First-principles data

Task: estimate the r2SCAN result for La2 Mg1 Ni2(201) [P4/mbm, No. 127] (terminated by Ni over La).
Answer: specific surface energy 0.9 J m⁻²

Q: What does r2SCAN with HSE06 band edges give for a beryllium atom occupying an aluminum lattice site (Be<sub>Al</sub>) in normal spinel MgAl<sub>2</sub>O<sub>4</sub> (at the chemical potential limit most favorable to the defect)?
A: The formation energy (charge +3, Fermi level at VBM) is 1.65 eV, the formation energy (charge +2, Fermi level at VBM) is 1.79 eV, the formation energy (charge 0, Fermi level at VBM) is 2.63 eV and the formation energy (charge -1, Fermi level at VBM) is 4.96 eV.